{"compound": "reaction Ir(cod)(Cp)* → Ir(Cp)* + cod* on Ir(211) precovered with 1.6 (Cp) per nm²", "system": "1.82 nm² cell, cod: 1,5-cyclooctadiene", "method": "harmonic transition-state theory on optB88-vdW//rev-vdW-DF2", "remark": "the same calculation in rev-vdW-DF2 missed its lab check on clean surfaces' barriers; the barrier may be far too high, as the path may not begin at the reactant's lowest pose; the path may rise further; any barrier to entering the layer is left out; only an estimate, as no saddle converged; may be too fast, as any rise to the separated fragments isn't counted", "log₁₀ of the reaction probability per gas-surface collision at 300 °C, without blocking by the layer": -1.3}
{"compound": "elementary step HCHO* → HCO* + H* on Rh(111) precovered with 1.9 cyclopentadienyl groups per nm²", "system": "lateral cell area: 1.57 nm²", "method": "harmonic transition-state theory on rev-vdW-DF2", "remark": "this method missed its lab check on clean surfaces' barriers; any barrier to entering the layer is left out", "log₁₀ of the reaction probability per gas-surface collision at 300 °C, without blocking by the layer": 0.0}
{"compound": "CH3OH(ads) → CH2OH(ads) + H(ads) on Mo(321) at a Br precoverage of 6.3 nm⁻²", "system": "lateral cell area: 1.11 nm²", "method": "harmonic transition-state theory on RPBE//rev-vdW-DF2", "remark": "the layer rearranges into a higher form than its reference, and a lower one may exist; any barrier to entering the layer is left out", "log₁₀ of the reaction probability per gas-surface collision at 300 °C, without blocking by the layer": -14.0}
{"compound": "the reaction Ru(EtCp)(dmpd)* → Ru(dmpd)* + (EtCp)* on Ru(10-15) precovered with 5.9 CO per nm²", "system": "1.69 nm² cell, dmpd: 2,4-dimethylpentadienyl", "method": "harmonic transition-state theory on r2SCAN+rVV10//rev-vdW-DF2", "remark": "the same calculation in rev-vdW-DF2 missed its lab check on clean surfaces' barriers; any barrier to entering the layer is left out; no saddle was found on the path; may be too fast, as any rise to the separated fragments isn't counted", "log₁₀ of the reaction probability per gas-surface collision at 300 °C, without blocking by the layer": 0.0}